compound  system  functional  remark  gas-phase electronic part of the Gibbs energy barrier at 25 °C [kJ/mol]  continuum solvation part of the Gibbs energy barrier at 25 °C [kJ/mol]  zero-point part of the Gibbs energy barrier at 25 °C [kJ/mol]  thermal enthalpy part of the Gibbs energy barrier at 25 °C [kJ/mol]  entropic (-TΔS) part of the Gibbs energy barrier at 25 °C [kJ/mol]
the aqueous cleavage of the Si-N bond of SiF-NH at a corner of the cage Si4(NH)6, whose other corners bear H (a cluster model of silicon nitride) by acid hydrolysis with H3O⁺  3 further explicit waters, etchant at 1 mol/L, associative path  ωB97M-V/SMD//B3LYP-D4  this method missed its lab check; ωB97M-V's Si-N barriers are far below those from measured etch rates  -113.7  51.7  17.0  -2.9  60.9
oxidation of the Si–Si bond in the silicon cluster model SiH2(OH)-SiH(SiH3)2 by HO2⁻ in aqueous solution  1 M etchant, +3 explicit H2O, multi-step oxidation  ωB97M-V/SMD//B3LYP-D4  this method missed its lab check  6.6  17.3  1.4  -2.7  6.3
the aqueous cleavage of the Ge-H bond of GeH(GeH3)2-H (a cluster model of germanium) by water (helped by ethylenediamine)  3 further explicit waters, etchant at 1 mol/L, associative path  ωB97M-V/SMD//B3LYP-D4  this method missed its lab check; rough, as its top isn't a saddle; ωB97M-V's barriers for Ge and SiGe are far above those from measured etch rates  163.1  -57.0  -6.5  3.1  45.9
aqueous cleavage of the Si-N bond of Si(NHSiH3)2(OH)-NHSiH3 (a cluster model of silicon nitride) by NH2OH (by its O)  3 added explicit waters, c(etchant) = 1 mol/L, along the associative path  ωB97M-V/SMD//B3LYP-D4  this method missed its lab check; ωB97M-V's Si-N barriers are far below those from measured etch rates  16.1  -10.9  3.3  -2.1  59.2
aqueous cleavage of the Si-O bond of Si(CH3)3-OSi(OH)3 (a cluster model of a silylated oxide or low-k film) by HF  3 added explicit waters, c(etchant) = 1 mol/L, along the associative path  ωB97M-V/SMD//B3LYP-D4  this method missed its lab check  61.1  -23.3  17.2  -2.9  60.2
solution-phase oxidation by HO2⁻ of the Ge–Si linkage in Ge(GeH3)2(OH)–SiH3 (a cluster mimicking SiGe, with water as solvent)  1 M etchant, +3 explicit H2O, multi-step oxidation  ωB97M-V/SMD//B3LYP-D4  this method missed its lab check; a lower path may exist; ωB97M-V's barriers for Ge and SiGe are far above those from measured etch rates  24.4  7.1  -3.3  -0.8  2.7
aqueous cleavage of the Ga-O bond of Ga(OH)2(H2O)-OSn(OH)3 (a cluster model of an oxide of In, Ga, Zn or Sn, such as IGZO or ITO) by water  3 extra explicit H2O, pure water, hydrolysis reaction  ωB97M-V/SMD//B3LYP-D4  this method missed its lab check; the metal has fewer neighbors than in many solids, so may react far more easily than its film; the metal may hold too few waters; ωB97M-V's barriers on metals are below measured ones; forms with a further bridge, which can be much lower, were left out  17.3  16.3  -5.9  -1.6  2.6
aqueous Nb–N bond cleavage by H2O2 (O–O bond intact) in the NbO(OH)2-NHNbO(OH)2 cluster model of an oxidized niobium nitride surface  3 extra explicit H2O, [etchant] = 1 M, incoming ligand coordinates to the metal first  ωB97M-V/SMD//B3LYP-D4  this method missed its lab check; rough, as its top isn't a saddle; the metal has fewer neighbors than in many solids, so may react far more easily than its film; the metal may hold too few waters; ωB97M-V's barriers on metals are below measured ones; forms with a further bridge, which can be much lower, were left out  7.1  51.4  -11.6  4.4  -11.8
HF2⁻-induced Ge–Ge cleavage of Ge(OH)3-GeH3 in water (cluster model for Ge)  3 added explicit waters, c(etchant) = 1 mol/L, along the associative path  ωB97M-V/SMD//B3LYP-D4  this method missed its lab check; ωB97M-V's barriers for Ge and SiGe are far above those from measured etch rates  -21.3  92.3  7.1  -3.2  60.6
cleavage of the Ga–N bond by aqueous OH⁻ in the GaCl2(H2O)-NH2 cluster model of GaN  with 3 extra water molecules treated explicitly, 1 mol L⁻¹ etchant, via hydrolysis  ωB97M-V/SMD//B3LYP-D4  this method missed its lab check; the metal has fewer neighbors than in many solids, so may react far more easily than its film; the metal may hold too few waters; ωB97M-V's barriers on metals are below measured ones  23.4  6.6  -5.1  -0.6  1.6
the aqueous cleavage of the Si-N bond of Si(NH2)(OH)2-N(SiH3)2 (a cluster model of silicon nitride) by HF with H3O⁺  3 further explicit waters, etchant at 1 mol/L, its parts already together, associative path  ωB97M-V/SMD//B3LYP-D4  this method missed its lab check; probably overstates the barrier, as another protonated group would leave first; ωB97M-V's Si-N barriers are far below those from measured etch rates  16.2  13.6  -6.4  -1.5  3.7
aqueous cleavage of the Sn-O bond of Sn(OH)3-OGa(OH)2(H2O) (a cluster model of an oxide of In, Ga, Zn or Sn, such as IGZO or ITO) by HF2⁻  3 extra explicit H2O, [etchant] = 1 M, incoming ligand coordinates to the metal first  ωB97M-V/SMD//B3LYP-D4  this method missed its lab check; the metal has fewer neighbors than in many solids, so may react far more easily than its film; the metal may hold too few waters; ωB97M-V's barriers on metals are below measured ones; forms with a further bridge, which can be much lower, were left out  42.6  -2.0  2.2  -1.6  2.5
aqueous-phase scission by HF of the silicon–oxygen bond in SiF3-OPO(OH)2 (a cluster representing phosphorus-doped silica glass)  3 added explicit waters, c(etchant) = 1 mol/L, along the associative path  ωB97M-V/SMD//B3LYP-D4  this method missed its lab check  122.9  -79.6  -4.4  -0.9  1.6
hydrolysis of the Si–Ge bond in the SiGe cluster model Si(SiH3)2(OH)-GeH3 by H2O in aqueous solution  adduct-free direct route in pure H₂O, 3 explicit waters in addition to the reactants  ωB97M-V/SMD//B3LYP-D4  this method missed its lab check; ωB97M-V's barriers for Ge and SiGe are far above those from measured etch rates  67.4  -36.1  0.8  -0.5  43.2
aqueous Sc(OH)2(H2O)-OSc(OH)2(H2O) + HF + H3O⁺ reaction (Sc–O cleavage, Sc2O3 cluster model)  1 M pre-complexed etchant, +3 explicit H2O, new metal-ligand bond forms first  ωB97M-V/SMD//B3LYP-D4  this method missed its lab check; the metal has fewer neighbors than in many solids, so may react far more easily than its film; the metal may hold too few waters; ωB97M-V's barriers on metals are below measured ones; forms with a further bridge, which can be much lower, were left out  38.0  16.5  0.6  -4.1  7.5
aqueous-phase Ti–O bond breaking by the OH⁻ anion in titanium silicate modeled by the Ti(OH)3-OSi(OH)3 cluster  with 3 extra water molecules treated explicitly, 1 mol L⁻¹ etchant, via hydrolysis  ωB97M-V/SMD//B3LYP-D4  this method missed its lab check; the vibrations don't confirm a saddle; the metal has fewer neighbors than in many solids, so may react far more easily than its film; the metal may hold too few waters; ωB97M-V's barriers on metals are below measured ones; forms with a further bridge, which can be much lower, were left out  53.1  -16.3  0.0  -3.7  8.1